Calculated properties

crystal, system, theory, remark, mean ICOHP of the intact back bonds to Ir before the modification (surface Ir bonded to 2 O of the added atoms) [eV], mean ICOHP of the intact back bonds to Ir after the modification (surface Ir bonded to 2 O of the added atoms) [eV]
"initially bare Ir(100), after adsorbing 10.2 O per nm²", 1.18 nm² cell, r²SCAN+rVV10, "a rebuilt layer, which a real surface needn't reach; from a provisional projection", -1.62, -1.32